Computed values

According to r²SCAN, Sc16MnCu32Ga15 (Im-3m) has a shear modulus of 45 GPa and a Young's modulus of 119 GPa.
According to r²SCAN, TiV3N4 (Pm-3m) has a shear modulus of 160 GPa and a Young's modulus of 404 GPa.
At the r²SCAN level, Na2Ba6Ni (Fm-3m) shows a shear modulus of 5 GPa and a Young's modulus of 12 GPa.
According to r²SCAN, Hf2Ni (I4/mcm) has a shear modulus of 24 GPa and a Young's modulus of 68 GPa.
At the r²SCAN+rVV10 level, YTiGe (I4/mmm) shows a shear modulus of 62 GPa and a Young's modulus of 152 GPa.
At the r²SCAN level, Zr2TcAu (Fm-3m) shows a shear modulus of 33 GPa and a Young's modulus of 93 GPa.
At the r²SCAN level, ZnMn2Se4 (Fd-3m) shows a shear modulus of 19 GPa and a Young's modulus of 53 GPa.
According to r²SCAN, Mn2Ni (Pnma) has a shear modulus of 58 GPa and a Young's modulus of 149 GPa.